{"compound": "AuPbTeF", "space_group": "P4/nmm, No. 129", "system": "at 6 GPa", "method": "r2SCAN meta-GGA", "remark": "doubtful: two programs disagree under PBEsol", "average high-frequency dielectric constant": 13.84, "directionally averaged long-wavelength refractive index": 3.720}